DFT results

ScFeSi in #189
functional: PBEsol
enthalpy of formation: -0.69 eV atom⁻¹

Yb4Os7Ge6 in #229
functional: r2SCAN
remark: doubtful
near-Fermi-level density of states (DOS, window half-width ≈ 0.4 eV): 1.666 states/eV per atom

Nb6RhAu in Pm-3, Hf substituting for Nb, 1 in 24
functional: r2SCAN
unit cell dimension a: 5.191 angstrom
⟨d⟩ from the doped site to its 14 NNs: 3.033 angstrom
change in average atomic volume: 0.520 %

Ba5Bi2O2 in #12, (010) facet, d_slab = 11.1 Å
functional: r2SCAN
calculated electronic band gap: 0.30 eV

Ca2Pt3NiGe4 in #115, neutral Va_Ge center (site 2 of 3), 30-atom host supercell, chemical potentials taken from the elemental phases
functional: r2SCAN
remark: doubtful
defect formation energy: 1.00 eV

TiVAl2 in #139
functional: PET-OMat-S (machine-learned potential)
remark: without LO-TO splitting
highest-frequency Γ mode without LO–TO splitting: 341 cm^-1

AgVF6 in C2/m, neutral Ag vacancy, 32-atom cell, from the pure elements
functional: PBEsol
defect formation energy: 1.31 eV

Ti3AlC in R-3m
functional: vdW-DF3-opt1
near-Fermi-level density of states (DOS, window half-width ≈ 0.4 eV): 0.698 states/eV per atom